TaRuSb (110) deposited on SiGe (110); r²SCAN+rVV10; work of separation: 2.51 J/m²; shortest distance across: 2.46 Å; interface dipole: -0.92 eV
H as an interstitial at the interface of TiN(001) on Si(001), 1.35×10¹⁴ per cm²; HSE06 (remark: a coarse k-mesh; an idealized interface; the same calculation in r2SCAN failed its lab check); shift of the electron barrier (doped less clean): -0.03 eV